Computed values

Task: estimate the HSEsol result for FeRuPt4 (Cmmm) (remark: doubtful).
Answer: energy of mixing from RuPt2 and FePt2 in the I4/mmm structure -32.63 meV/atom